crystal & system & theory & remark & result \\
\hline
OH-terminated amorphous HfO$_2$ (6.7 OH nm⁻²) & Br atom (bonded to Hf, and to Hf of the surface) of intact adsorbed HfBr4, coverage 0.84 per nm² & PBEsol ΔSCF on r2SCAN+rVV10 geometries & not checked against measurements; one small patch, and a learned potential made the glass & chemical shift ΔE$_b$ of the bromine 3d5/2 binding energy relative to bromine bonded to hafnium in HfBr$_4$ vapour -2.87 eV \\
Ru(0001), with a full layer of H in fcc hollows & Br atom (bonded to Ru of the surface) of reacted Br2 (split into 2 × Br (on Ru)), coverage 0.99 per nm² & PBEsol ΔSCF on r2SCAN+rVV10 geometries & not checked against measurements; other products may be lower & change in Br 3d5/2 binding energy from that of Br bonded to Br in Br$_2$ vapour, after adding the surface's pre-adsorption work function -5.21 eV \\
clean Cu(111) & Br atom (bonded to Al, and to 3 Cu of the surface) of intact adsorbed AlBr3, coverage 1.14 per nm² & PBEsol ΔSCF on r2SCAN+rVV10 geometries & not checked against measurements & Br 3d5/2 BE shift (after adding the work function of the surface without adsorbates, reference: Br attached to Al in AlBr$_3$ vapor) -2.48 eV \\